At the RPBE//rev-vdW-DF2 level, cleavage of chlorine from surface-bound SiClF3, with SiF3 and Cl both staying adsorbed, on C54-TiSi2(111) terminated by silicon (remark: the reactant is unbound in this method, so this means little) shows an activation barrier relative to the adsorbed reactant of 0.95 eV.

According to r²SCAN-D4//ωB97X-D3(BJ), the gas-phase dissociative electron attachment e⁻ + SiF2(NEt2) → SiF(NEt2) + F⁻ (remark: not checked against measurements) has a thermochemical threshold at 0 K of 1.45 eV.